Calculated properties

| formula | space group | system | functional | result |
|---|---|---|---|---|
| triclinic Be2 Mg3 N10 Si5 | #1 | - | DFT (r2SCAN) | net spin moment 0.00 μB per atom |
| orthorhombic Al1 Ni1 Sc1 | #63 | - | DFT (PBE) | net spin moment 0.00 μB per atom |
| hexagonal Cs2 Pt3 S4 | #194 | - | hybrid DFT (HSE06) | calculated smallest direct gap 2.82 eV |
| monoclinic Au1 Br1 I2 Rb1 | #12 | - | r2SCAN+rVV10 | average volume per atom 37.0 Å^3/atom |
| ZnSO4 | Pnma | - | DFT (r2SCAN) | net spin moment 0.00 μB per atom |
| orthorhombic Cd1 Na2 Se2 | #19 | - | r2SCAN+rVV10 | ΔE_f -1.05 eV per atom |
| rhombohedral F6 K1 Ta1 | #148 | spin polarization neglected | DFT (r2SCAN) | average volume per atom 19.2 Å^3/atom |
| orthorhombic Ba1 Cl3 Cs1 | #62 | - | DD-r2SCANH with spin-orbit coupling | calculated VBM–CBM gap 8.41 eV |